the reaction Ru(cymene)(chd)* + O* → Ru(cyclo[C(C(CH3)2)CHCHC(CH3)CHCH])(chd)* + OH* on Ru(0001), chd: 1,3-cyclohexadiene, cymene: p-cymene by optB88-vdW//rev-vdW-DF2 (remark: the same calculation in rev-vdW-DF2 missed its lab check) -> activation barrier from the separately adsorbed reactants 1.49 eV
adsorbed NH + adsorbed O → adsorbed OH + adsorbed N over Ir(211) by rev-vdW-DF2 (remark: this method missed its lab check) -> activation barrier from the separately adsorbed reactants 1.08 eV
H2O + F → HF + OH reaction with all species adsorbed on Rh(111) by rev-vdW-DF2 (remark: this method missed its lab check; a lower minimum lies just before the saddle) -> activation barrier from the separately adsorbed reactants 0.19 eV
reaction MoH2Cp2* + H* → MoHCp2* + H2* on Mo(110) precovered with 11.4 H per nm², in-plane cell area 1.75 nm² by RPBE//rev-vdW-DF2 (remark: an adsorbed state may be short-lived; the barrier may be far too high, as the path may not begin at the reactant's lowest pose) -> activation barrier from the separately adsorbed reactants 2.85 eV
CH3CCH + O → CH2CCH + OH reaction with all species adsorbed on W(110) by r2SCAN+rVV10//rev-vdW-DF2 (remark: the same calculation in rev-vdW-DF2 missed its lab check) -> activation barrier from the separately adsorbed reactants 1.85 eV